DFT results

* Cl substituting for Al at the (112)[1-10] symmetric tilt grain boundary in θ-CuAl2, substituting on the most compressed Al site, one solute atom per 0.83 nm²: r2SCAN meta-GGA (remark: not checked against measurements) energy of the segregated solute minus that of the solute on a substitutional site in bulk CuAl$_2$ 0.62 eV